Computed values

crystal, case, method, remark, log10 of the ratio of the uptake rate on W(110) to that on Si₃N₄ at 250 °C, log10 of the ratio of the uptake rate on W(110) to that on Si₃N₄ at 400 °C
bare W(110) versus amorphous Si₃N₄ with 4.3 NH₂ and 4.3 NH per nm², "initial uptake of MoCl5 after the inhibitor CF3COOH (100 Pa; a layer with a one-molecule gap in each cell wherever it stays), p_precursor = 10 Pa", transition-state theory on rev-vdW-DF2//r²SCAN+rVV10 (no better than guessing on published processes), "this method missed its lab check on sticking probabilities; first steps on ideal surfaces, not a film's selectivity; one patch of a glass that a learned potential made; the slab has a lower form; this approach missed its lab check on selectivity; uptake on Si3N4 is rough; uptake on W(110) is rough", 8.6, 7.8